Simulation summary

## gas-phase dissociation ScH(OiPr)2⁻ → ScH(OiPr) + OiPr⁻
ωB97M-V//ωB97X-D3(BJ) results
remark: not checked against measurements
dissociation energy at 0 K: 3.71 eV

## wurtzite AlN (P6_3mc, hexagonal), sulfur–sulfur defect pair (S_N–S_N), charge -1, spin 1/2, about Cs symmetry, nucleus: S with 4 Al at 2.21 to 2.37 Å, part of the defect, 3.35 Å from the atom with the most spin
HSE06 results
remark: the isotropic part lacks core polarization
isotropic ³³S hyperfine coupling a: 0.54 MHz
axial ³³S hyperfine coupling b (A∥ = a + 2b): 0.07 MHz

## beta-Ga2O3 (C2/m, monoclinic), beryllium–indium defect pair (Be_Ga–In_Ga), charge +1, spin 1, on the Ga site with 4 O at a mean 1.84 Å and the Ga site with 6 O at a mean 2.00 Å, about C1 symmetry, nucleus: O with 1 Be at 1.76 Å, 1 Ga at 2.16 Å and 1 In at 2.26 Å, with the most spin
r2SCAN on HSE06 geometries results
quadrupole coupling eQVzz/h of ¹⁷O: -11.9 MHz
net spin on the atom (in its Voronoi cell): 0.827 electrons

## HfZrO4 (Pc), Al on Hf's site next to Si on Hf's site, polar orthorhombic phase, Hf and Zr in alternate (001) planes, charge 0, spin 1/2, about C1 symmetry, nucleus: Zr with 7 O at 2.02 to 2.37 Å, 2.15 Å from the atom with the most spin
PBEsol on HSE06 geometries results
remark: a lower, rearranged state exists
quadrupole coupling eQVzz/h of ⁹¹Zr: 33.4 MHz
net spin on the atom (in its Voronoi cell): -0.007 electrons

## cubic Sc2O3 (Ia-3, cubic), aluminum–fluorine defect pair (Al_Sc–F_O), lowest-energy structure taken separately for each charge
r2SCAN results
remark: one charge would lose its carrier to a band; not checked against measurements
transition level above valence band (+1/0): 4.45 eV
pressure coefficient of the transition level's height above the valence band (+1/0): 8 meV/GPa
pressure coefficient of the transition level's depth below the conduction band (+1/0): 1 meV/GPa

## tetragonal SrTiO3 (I4/mcm), W on Ti's site, charge +1, spin 1/2, about C1 symmetry, nucleus: Ti with 6 O at 1.88 to 2.03 Å, 3.95 Å from the atom with the most spin
HSE06 results
remark: hardly checked against measurements for such a metal; some of the distortion may be the host's own; the orbital term is left out, and may be large
axial ⁴⁷Ti hyperfine coupling b (A∥ = a + 2b): 1.03 MHz

## Cu2Al3 (P-3m1, trigonal), free-standing (10-10) slab, 0.43 nm thick,, 4 atomic planes, top and bottom surfaces terminated by aluminum
PBEsol on rescaled r2SCAN geometries results
density of states at the Fermi level: 0.390 states/(eV atom)

## Hf (P6_3/mmc, hexagonal), chromium diffusing by the vacancy mechanism, substitutional on the Hf site, paired with V_Hf
PBEsol on r2SCAN geometries results
remark: not checked against measurements
migration barrier (within the (001) plane): 0.82 eV
upper bound on the migration barrier (in all three dimensions): 0.86 eV
top of the highest hop in which the guest moves (above the lowest guest-vacancy pair): 0.82 eV
solute-vacancy binding energy (positive if they attract): -0.01 eV

## Al vacancy near the interface of Al0.25Ga0.75N strained in-plane to the GaN(0001) lattice, 1.0 Å into the Al0.25Ga0.75N from interface 2, the N-face (000-1) of GaN against Al0.25Ga0.75N, site bonded to 4 N
HISS results
remark: one site in one model; the defect moves or rebonds away from this site; the same calculation in HSE06 missed its lab check
effective correlation energy U (charge +3): 1.34 eV

## gas-phase abstraction Ir(CH3NC(CH3)NCH3)(CO)2 + CH3 → Ir(CH3NC(CH3)NCH2)(CO)2 + CH4, Me-amd: N,N'-dimethylacetamidinate
ωB97M-V//ωB97X-D3(BJ) results
remark: this method missed its lab check on activation energies
activation enthalpy at 298 K (from separated reactants, doublet path): 32.6 kJ/mol

## the aqueous oxidation of the Si-Si bond of Si(SiH3)(SnH3)(OH)-SiH3 (a cluster model of SiGeSn) by H2O2, 3 further explicit waters, etchant at 1 mol/L, multistep oxidation
ωB97M-V/SMD//B3LYP-D4 results
remark: this method missed its lab check
gas-phase electronic part of the Gibbs energy barrier at 25 °C: 1.7 kJ/mol
continuum solvation part of the Gibbs energy barrier at 25 °C: 49.2 kJ/mol
zero-point part of the Gibbs energy barrier at 25 °C: 3.6 kJ/mol
thermal enthalpy part of the Gibbs energy barrier at 25 °C: -3.9 kJ/mol
entropic (-TΔS) part of the Gibbs energy barrier at 25 °C: 62.3 kJ/mol

## β-ZrF4(100) with one added ZrF4 unit, ligand transfer F* + B(CH3)3 → CH3* + BF(CH3)2, which hands CH3 to the added Zr atom (originally bonded to 6 F), 1.54 nm² cell
transition-state theory on ωB97M-V//r2SCAN+rVV10 results
remark: r2SCAN+rVV10 missed its lab check on barriers; a lower path may exist; the products lie above the transition state
log10 of the rate of crossing the barrier in s⁻¹ (from the gas at 1 Torr, per free site, 150 °C): -4.6
log10 of the rate of crossing the barrier in s⁻¹ (from the gas at 1 Torr, per free site, 250 °C): -3.9
log10 of the rate of crossing the barrier in s⁻¹ (from the gas at 1 Torr, per free site, 350 °C): -3.4
log10 of the rate constant of crossing the barrier in s⁻¹ (from the adsorbed state, 150 °C): 4.3
log10 of the rate constant of crossing the barrier in s⁻¹ (from the adsorbed state, 250 °C): 5.6
log10 of the rate constant of crossing the barrier in s⁻¹ (from the adsorbed state, 350 °C): 6.4